Formula	System	Theory	Remark	Thin-film piezoelectric coefficient d33,f along c, substrate-clamped [pm/V]
Pca2₁ Hf₀.₂₅Zr₀.₇₅O₂ with 6.25% Si on the cation sites	stress-free, one quasi-random Zr23Hf7Si2O64 cell, single domain, axis 1 the long one and 3 along the polarization as counted from fluorite	PBEsol	not checked against measurements; a more distorted form of the stress-free polar phase is lower	-5.41
polar orthorhombic (Pca21) Hf0.5Zr0.5O2 with Al on 3.12% of the cation sites and P on 3.12% of the cation sites	stress-free, one quasi-random Hf15Zr15AlPO64 cell, single domain, axis 1 the long one and 3 along the polarization as counted from fluorite	PBEsol	not checked against measurements	-3.63